DFT results

When dissociation of adsorbed CH₃C into adsorbed CH₂C and an adsorbed H atom on Si-terminated MnP-type RhSi(011) (axes b < a < c) is calculated with optB88-vdW//rev-vdW-DF2 (remark: not checked against measurements), the reaction energy (each species adsorbed separately) is -0.03 eV.
We ran optB88-vdW//rev-vdW-DF2 on the surface reaction [Al(CH₃CH(CH₂)CH₃)Br]_ad → [Al(CH₃CH(CH₂)CH₃)]_ad + Br_ad on γ-TiAl(110) terminated by Al (remark: this method puts whole depositions too far uphill) and found that its reaction energy (each species adsorbed separately) is 0.09 eV.
We ran r²SCAN+rVV10//rev-vdW-DF2 on the reaction Al(iPr-amd)(CH3)2* → Al(CH3)2* + iPr-amd* on Cu(111) (iPr-amd: N,N'-diisopropylacetamidinate) (remark: this method puts whole depositions too far uphill) and found that its reaction energy (each species adsorbed separately) is 0.55 eV.
We ran optB88-vdW//rev-vdW-DF2 on dissociation of adsorbed HF into F* and H* on Ru(0001) at a F precoverage of 9.8 nm⁻² (slab area 1.02 × 10⁻¹⁴ cm² per cell) (remark: not checked against measurements; an adsorbed state may be short-lived) and found that its reaction energy (each species adsorbed separately) is 0.47 eV.
When the reaction [C4H10O3P]H* + HfCl4 → [C4H10O3P]HfCl3* + HCl at a full inhibitor layer of butylphosphonic acid (bound by BuPO3H2 + OH* → PC4H10O3* + H2O; 4.5 per nm²), less one molecule per cell, on hydroxylated monoclinic ZrO2(-111), with 4.5 bridging OH per nm² (1.33 nm² cell) is calculated with HSE06-D3(BJ)//r²SCAN+rVV10 (remark: not checked against measurements; a chelated product may be lower; the reference layer relaxed to a lower form), the reaction energy (from the separated reactants to the separated products) is -1.11 eV.
When the reaction O-H* + MoO2Cl2 → O-MoO2Cl* + HCl (first ligand exchange) on hydroxylated hexagonal La₂O₃(0001) surface with 10.0 OH/nm² (slab model with a 1.20 nm² lateral cell) is calculated with ωB97M-V//r²SCAN+rVV10 (remark: not checked against measurements), the reaction energy (from the separated reactants to the separated products) is -1.42 eV, the reaction energy (from the separated reactants to the separated products, at the best site found) is -1.66 eV, the reaction energy (from the separated reactants to the adsorbed products, before desorption) is -1.70 eV and the desorption energy of the gaseous product is 0.29 eV.
When the reaction NH2* + H* → NH3(g) (recombinative desorption) at two neighbouring top atoms (Ga-NH2 and Ga-H) on otherwise H-capped GaN(0001) (in-plane strain ε = −1.5%) (θ_H = 0.75 ML, cell area 1.02 nm²) is calculated with RPBE//r²SCAN+rVV10 (remark: not checked against measurements; the surface rearranged as it relaxed), the reaction energy (to the separated products) is 2.11 eV, the reaction energy (to the adsorbed products, before desorption) is 0.99 eV and the desorption energy of the gaseous product is 1.11 eV.
When the reaction SiH2(g) + H* → SiH3* (insertion in a surface bond) at a surface Si atom on H-covered Si(001)-2×1 (2.36 nm² cell) is calculated with ωB97M-V//r²SCAN+rVV10 with a CCSD(T) cluster correction (remark: not checked against measurements; a structure isn't fully relaxed), the reaction energy (from the separated reactants to the product) is -2.74 eV.
We ran optB88-vdW//rev-vdW-DF2 on the loss of one H atom from adsorbed CNH to the Mo(321) surface, leaving CN* and H* (remark: not checked against measurements) and found that its reaction energy (each species adsorbed separately) is -0.81 eV.
When the etch step (*O)2Si(CH3)2 + HCl(g) → (*O)SiCl(CH3)2 + *OH (HCl breaking the Si-O back bond) on amorphous SiO₂ with 4.1 × 10¹⁴ Si-CH₃ groups/cm² (Si center, neighbors before reaction O (1.64 Å), O (1.65 Å), C (1.84 Å) and C (1.85 Å), scission of the 1.65 Å bond, 1.45 nm² cell) is calculated with HSE06-D3(BJ)//r²SCAN+rVV10 (remark: not checked against measurements; may include the release of crowding strain; one patch of a glass that a learned potential made; one site of one small amorphous model), the reaction energy (from the separated reactants to the product) is 0.33 eV.
When the reaction Al(C2H5)3F* → Al(C2H5)3* + F* on Al/Ir-terminated IrAl(110) is calculated with optB88-vdW//rev-vdW-DF2 (remark: this method puts whole depositions too far uphill; a bond is so stretched that an adsorbate may be little more than its pieces), the reaction energy (each species adsorbed separately) is 0.49 eV.
When the reaction H2O* + O* → 2 OH* on Si-terminated PtSi(011) (axes b < a < c) is calculated with optB88-vdW//rev-vdW-DF2 (remark: not checked against measurements; the surface itself rearranges), the reaction energy (each species adsorbed separately) is -1.97 eV.
We ran r²SCAN+rVV10//rev-vdW-DF2 on cyclo[CH(SiI₂)CHCHCHCH]* -> (Cp)* + SiI₂* on Si-terminated CoSi₂(111) (remark: not checked against measurements) and found that its reaction energy (each species adsorbed separately) is -0.08 eV.
When the reaction Cl(g) + H* → HCl(g) (abstraction by a radical) at a surface Si atom on (2×1) phase of H-covered Si(001) (slab model with a 2.36 nm² lateral cell) is calculated with HSE06-D3(BJ)//r²SCAN+rVV10 (remark: not checked against measurements; the path is probably at a poor site), the reaction energy (from the separated reactants to the separated products) is -1.11 eV, the reaction energy (from the separated reactants to the adsorbed products, before desorption) is -1.38 eV and the desorption energy of the gaseous product is 0.27 eV.
We ran ωB97M-V//r²SCAN+rVV10 on the reaction N-H* + butanal → N-(butanal·H)* on β-Si3N4(0001) with 6.0 OH and 6.0 NH per nm² (1.50 nm² cell) (remark: not checked against measurements; the slab has a lower form) and found that its reaction energy (from the separated reactants to the adsorbed products, with the surface annealed) is 0.74 eV.
We ran PBE0-D3(BJ) on r²SCAN+rVV10 geometries on the reaction Si-N + H2 → Si-H + H-N of one molecule with one Si-N bond in amorphous silicon nitride with 20 at.% incorporated H (SiN:H, simulated as Si₄₄N₆₂H₂₆) (one scissile bond of 1.75 Å selected for a low-lying transition state, with 4 N around the target Si and 3 Si around the leaving N, whose other bonds are at 116° and 133° to it) (remark: the same calculation in r2SCAN+rVV10 missed its lab check on reaction energies; the glass is a bond-switching model; the attacked bond doesn't fully break) and found that its reaction energy (from the free gas and the empty glass, negative if favourable) is -0.56 eV.
We ran RPBE//rev-vdW-DF2 on the reaction Ti(CH3)* → Ti* + CH3* on Si-terminated C54-TiSi2(111) (remark: this method puts whole depositions too far uphill) and found that its reaction energy (each species adsorbed separately) is 0.26 eV.
We ran r²SCAN+rVV10//rev-vdW-DF2 on the reaction (Cp)* → CHCHCHCHCH* on Co/Si-terminated CoSi(100) (remark: not checked against measurements; the slab's lower magnetic state isn't used) and found that its reaction energy (each species adsorbed separately) is 0.14 eV.
When Mo(NH₃)(PF₃)₂* dissociation to Mo(NH₂)(PF₃)₂* and H* on the Mo/N termination of β-Mo₂N(001) is calculated with RPBE//rev-vdW-DF2 (remark: this method puts whole depositions too far uphill), the reaction energy (each species adsorbed separately) is -0.53 eV.
When H* + WCl₂* → HCl* + WCl* on Si-terminated tetragonal WSi₂(112) is calculated with rev-vdW-DF2 (remark: this method puts whole depositions too far uphill), the reaction energy (each species adsorbed separately) is 1.46 eV.
We ran rev-vdW-DF2 on the reaction Al(acac)(CH3)* → Al(CH3)* + acac* on Rh(211) (acac: acetylacetonate) (remark: this method puts whole depositions too far uphill) and found that its reaction energy (each species adsorbed separately) is 0.47 eV.
When CH₃C(O)₂CHC(CH₃)O* dissociation to acac* and O* on Co(0001) (acac: acetylacetonate) is calculated with rev-vdW-DF2 (remark: not checked against measurements), the reaction energy (each species adsorbed separately) is -0.85 eV.
When the reaction SiH3(nBu) → SiH2(nBu)* + H* (SiH3(nBu) = butylsilane) on a-Al₂O₃ with a surface OH coverage of 7.2 per nm² (1.11 nm² of surface per supercell) is calculated with optB88-vdW//r²SCAN+rVV10 (remark: not checked against measurements; one patch of a glass that a learned potential made; the product is barely a minimum; the slab has a lower form), the reaction energy (from the separated reactants to the adsorbed products) is 0.00 eV.
We ran ωB97M-V//r²SCAN+rVV10 on the reaction OH* + EtOH → OEt* + H2O (EtOH = ethanol) on a-HfO₂ with a surface OH coverage of 6.7 per nm² (1.19 nm² of surface per supercell) (remark: not checked against measurements; one patch of a glass that a learned potential made) and found that its reaction energy (from the separated reactants to the adsorbed products) is -1.03 eV, its reaction energy (from the separated reactants to the separated products) is -0.05 eV and its desorption energy of the gaseous product is 0.98 eV.
When the reaction Ru(CO)3(dmbd·H)* + H2 → RuH(CO)3(dmbd·H)* + H* (with that H on an atom that held the fragment) on amorphous Ta2O5 with 4.7 OH per nm², carrying the product of O-H* + Ru(dmbd)(CO)3 → O-Ru(CO)3(dmbd·H)* (1.27 nm² of surface per supercell) is calculated with rev-vdW-DF2//r²SCAN+rVV10 (remark: not checked against measurements; a product has no bond to the surface, and might desorb; one patch of a glass that a learned potential made; other bonds change too; the precursor's own reaction is doubtful; the slab has a lower form), the reaction energy (from the separated reactants to the adsorbed products) is -0.04 eV.
We ran HSE06-D3(BJ)//r²SCAN+rVV10 on the reaction H* + H* → H2(g) (recombinative desorption) at neighbouring atoms of two dimers in one row (Ge-H and Ge-H) on otherwise adsorbate-free Si(001)-(2×1) (slab model with a 2.36 nm² lateral cell) (remark: not checked against measurements; a state with two lone dangling bonds may have a lower, spin-polarized form) and found that its reaction energy (to the separated products) is 1.14 eV, its reaction energy (to the adsorbed products, before desorption) is 1.04 eV and its desorption energy of the gaseous product is 0.10 eV.
We ran rev-vdW-DF2 on r²SCAN+rVV10 geometries on the reaction Si-O + H2 → Si-H + H-O of one molecule with one Si-O bond in organosilicate glass (SiCOH) with CH2 as a quarter of its bridges (modelled as Si32C16O48H32) (at one 1.63 Å bond picked as typical, with the attacked Si bonded to 4 O, and the leaving O to 2 Si at an angle of 128° to the bond) (remark: the same calculation in r2SCAN+rVV10 missed its lab check on reaction energies; the glass is a bond-switching model) and found that its reaction energy (from the free gas and the empty glass, negative if favourable) is 1.80 eV.
We ran rev-vdW-DF2//r²SCAN+rVV10 on the reaction TaCl5 → TaCl5* (between the inhibitors) at a full inhibitor layer of (dimethylamino)trimethylsilane (bound by SiMe3(NMe2) → SiC5H14N* + ½ H2; 2.0 per nm²) on clean W(110) (1.48 nm² of surface per supercell) (remark: not checked against measurements; the inhibitors move aside, over an unknown barrier) and found that its reaction energy (from the separated reactants to the adsorbed products) is -2.93 eV.
When *Ta(C₂H₅)Cl₄ → *TaCl₄ + *C₂H₅ on the Al-terminated (110) facet of Al₃Ta is calculated with optB88-vdW//rev-vdW-DF2 (remark: this method puts whole depositions too far uphill; the program warned about an electronic state), the reaction energy (each species adsorbed separately) is -0.88 eV.
We ran r²SCAN+rVV10//rev-vdW-DF2 on loss of one H atom from adsorbed AlH₂Cl to the surface, forming AlHCl* and H*, on Al-terminated CuAl₂(001) (θ phase) (remark: this method puts whole depositions too far uphill) and found that its reaction energy (each species adsorbed separately) is 0.35 eV.
When the reaction RuCp2 → Ru(C5H5)* + C5H5* (dissociative adsorption) on bare Ir(111) (1.02 nm² cell) is calculated with rev-vdW-DF2//r²SCAN+rVV10 (remark: not checked against measurements; crowded by its periodic images), the reaction energy (from the separated reactants to the product) is -2.62 eV.
When the reaction ZrCl2* + H* → ZrCl* + HCl* on Si-terminated ZrSi2(021) (axes c < a < b) is calculated with RPBE//rev-vdW-DF2 (remark: this method puts whole depositions too far uphill), the reaction energy (each species adsorbed separately) is 1.85 eV.